Computed values

ordered Ta₀.₃₇₅Nb₀.₆₂₅P in Amm2, Ti atom occupying a Nb lattice site (site 3 of 4), sublattice concentration 1/10 by vdW-DF (remark: doubtful: it includes the strain energy of another functional's geometry) -> ΔE_sub -0.19 eV
MoReS₂Te₂ in P3m1, Bi atom occupying a Re lattice site (site 1 of 2), sublattice concentration 1/6 by HSE06+D3(BJ) (remark: doubtful: it includes the strain energy of another functional's geometry) -> ΔE_sub 1.65 eV
Co₂AlSi₂ in P-3m1, As atom occupying a Co lattice site, sublattice concentration 1/12 by TM (remark: doubtful: it includes the strain energy of another functional's geometry) -> ΔE_sub 3.71 eV
Pd3B in Pnma, Cu substituting for Pd (13-fold site), 1 in 24 by PBEsol -> ΔE_sub 0.38 eV
Mg₄ScRh₅ in P4/mmm, Al atom occupying a Mg lattice site (next to 5 Mg, 8 Rh and 1 Sc), sublattice concentration 1/16 by SevenNet-l3i5 (machine-learned potential) -> ΔE_sub -1.35 eV
MgScGa in P31m, Sn atom occupying a Ga lattice site (next to 6 Mg and 3 Sc), sublattice concentration 1/9 by LDA (remark: doubtful: it includes the strain energy of another functional's geometry) -> ΔE_sub 0.27 eV
ScBiRu2O6 in R3, Mg substituting for Sc, 1 in 4 by r2SCAN+SOC (remark: doubtful: it includes the strain energy of another functional's geometry) -> ΔE_sub 2.56 eV
Mg₂SiTe₄ in I-42m, Sb atom occupying a Te lattice site, sublattice concentration 1/20 by PET-OMat-S+D3(BJ) (machine-learned potential) -> ΔE_sub 1.55 eV